formula  space group  system  functional  remark  isotropic ¹⁷⁷Hf hyperfine coupling a [MHz]  axial ¹⁷⁷Hf hyperfine coupling b (A∥ = a + 2b) [MHz]
HfO2  Pca21  F on O's site next to Zr on Hf's site, charge 0, spin 1/2, on the O site with 3 Hf at a mean 2.10 Å, about C1 symmetry, nucleus: Hf with 7 O at 2.05 to 2.23 Å, 3.38 Å from the atom with the most spin  DD-PBE0 on HSE06 geometries  hardly checked against measurements for such a metal; the electron may be partly the host's own; the isotropic part lacks core polarization  25.4  -0.81
ordered Hf₀.₅Zr₀.₅O₂  No. 7  pair made of a lanthanum-on-zirconium substitution and a titanium-on-hafnium substitution (La_{Zr}–Ti_{Hf}), polar orthorhombic phase, Hf and Zr in alternate (001) planes, charge 0, spin 1/2, about C1 symmetry, nucleus: Hf with 7 O at 2.01 to 2.32 Å, 2.14 Å from the atom with the most spin  PBEsol on HSE06 geometries  a lower, rearranged state exists; the isotropic part lacks core polarization  -5.46  2.22